First-principles data

Task: estimate the DFT-HSE06 result for VBr4 (P-42m).
Answer: calculated minimum direct band gap 1.82 eV

Task: estimate the DFT-r2SCAN result for the 193Ir Mössbauer spectrum of ZnCoIrO6 (P-31c).
Answer: δ(Ir) relative to metallic Ir 1.02 mm/s